DFT results

crystal & symmetry & system & method & result \\
\hline
Cd2Hg4Se3S3 & P1, No. 1 & -1% biaxial strain in the (010) plane & PET-MAD-S 1.6 (machine-learned potential) & volume 27.4 Å³ per atom \\
TaPdHg2 & P4/mmm, No. 123 & - & TPSS & density of states within about 0.2 eV of the Fermi level 1.088 states/eV per atom; mean Fermi velocity 3.159 10⁵ m/s \\
ordered WS1.5Se0.5 & Cm, No. 8 & +2.4% biaxial strain in the (100) plane & r2SCAN+D3(BJ) & longest distance from W to its first shell of neighbours 2.546 Å; strain normal to the (100) plane -1.265 % \\
Mg2Ga2S5 & P-3m1 & - & HSE06+D3 & computed smallest direct gap 2.446 eV \\